Calculated properties

At the hybrid DFT (HSE06) level, an arsenic-for-tellurium substitution (AsTe) (site 6 of 7) in Mg$_{2}$Cd$_{5}$Te$_{7}$ (R3m) (substitution level 1/21) shows a theoretical largest gap near E$_{F}$ of 1.671 eV and a theoretical energy separation between the highest filled and lowest empty states of 0.000 eV.

At the hybrid DFT (HSE06) level, the (11-20) surface of YNbN2 (P63/mmc) (4.7 Å film) shows a theoretical energy band gap of 0.00 eV.

At the r2SCAN+rVV10 level, an oxygen-for-fluorine substitution (OF) in SnFBr (P2$_{1}$/m) (substitution level 1/12) shows a substitution energy E$_{sub}$ of 2.22 eV.

According to PET-OMat-S (machine-learned potential), MgYAu$_{2}$ (P4/mmm) (remark: without LO-TO splitting) has a highest optical phonon frequency at Γ of 216 1/cm.

According to DFT-PBEsol, SrCa$_{5}$SeTe$_{5}$ (Cm) has a theoretical energy band gap of 1.38 eV.

At the hybrid DFT (HSE06) level, a neutral Mg-on-Hf antisite in MgY2HfO6 (R3) (40-atom cell) (remark: doubtful: the run may have ended in a false, metastable or unconverged electronic or spin state) shows a theoretical largest gap near E$_{F}$ of 5.346 eV, a theoretical energy separation between the highest filled and lowest empty states of 0.000 eV and a largest on-site spin moment of 0.292 Bohr magnetons.

According to hybrid DFT (HSE06), SiO$_{2}$ (P1) has an E$_{form}$ of -2.94 eV per atom. Experimentally, SiO2 (alpha, P3121) has a formation enthalpy of -910.94 kJ/mol (298 K).

According to HISS, the (110) surface of Cs2Ni3S4 (Fmmm) (10.1 Å film) has a magnetic moment of 0.11 μB/atom.